We ran HSE06 on Li-site Ni (Ni_Li) in tetragonal Li₂CuAsS₄ (space group I4̄2m) (1-in-8 replacement) (remark: doubtful) and found that its calculated gap between filled and empty levels is 1.070 eV. When a neutral vacancy on the As sublattice (V_As) (site 4 of 4) in rhombohedral Al₇P₃As₄ (space group R3m) (42-site supercell) is calculated with HSE06, the calculated gap between filled and empty levels is 0.000 eV. We ran N12 on Sr substituting for Rb in RbNa2Au3Bi2 (space group R-3m) (1 in 4) and found that its calculated gap between filled and empty levels is 0.000 eV. When monoclinic MoReS₄ (space group Pm) is calculated with r²SCAN+rVV10+SOC, the calculated gap between filled and empty levels is 0.222 eV. We ran DD-r²SCANH on Ag-site Mg (Mg_Ag) (5-fold site) in triclinic Ag₂Cr₂O₇ (space group P1̄) (1-in-8 replacement) and found that its calculated gap between filled and empty levels is 1.709 eV, its net spin moment of the cell is 1 μB and its largest spin moment on one atom is 0.864 μB. We ran HSE06 on Sb substituting for Se (site 5 of 6) in Rb2ZnP2Se6 (space group P-1) (1 in 24) and found that its calculated gap between filled and empty levels is 1.363 eV, its net spin moment of the cell is 1 μB and its largest spin moment on one atom is 0.331 μB. We ran HSE06 on orthorhombic PbSnSeTe (space group Pmm2) and found that its calculated gap between filled and empty levels is 0.118 eV. We ran LDA on triclinic Sb₆SSe₃Te₅ (space group P1) and found that its calculated gap between filled and empty levels is 0.127 eV. We ran HSE06 on S-site Cl (Cl_S) (next to 6 Pb) in rhombohedral Pb₆SnS₇ (space group R3̄) (1-in-28 replacement) and found that its calculated gap between filled and empty levels is 0.000 eV. We ran DSH on a neutral vacancy on the Cl sublattice (V_Cl) (1-fold site) in tetragonal Cs₂TlCl₅ (space group I4mm) (32-site supercell) and found that its calculated gap between filled and empty levels is 2.939 eV, its net spin moment of the cell is 1 μB and its largest spin moment on one atom is 0.338 μB. We ran HSE06 on orthorhombic MgVO₃ (space group Cmcm) and found that its calculated gap between filled and empty levels is 4.025 eV and its largest spin moment on one atom is 0.793 μB. We ran vdW-DF3-opt1 on S-site Br (Br_S) in monoclinic Cu₂HgSiS₂Te₂ (space group C2) (1-in-8 replacement) and found that its calculated gap between filled and empty levels is 0.000 eV.